Calculated properties

Compound	Space group	Theory	Remark	Result
Co2Cu3	R-3m, rhombohedral	HSE06 hybrid DFT	-	net moment 0.80 μB per atom
SnSiO4	F-43m, cubic	r2SCAN meta-GGA	doubtful	hole mass (harmonic mean over directions) 2.580 m_e
Si4H11NO2Te	Pmn21, orthorhombic	rVV10	-	volume 13.9 Å³ per atom
SrYMg4Pt2	Amm2	HSE06 hybrid DFT	-	volume 23.2 Å³ per atom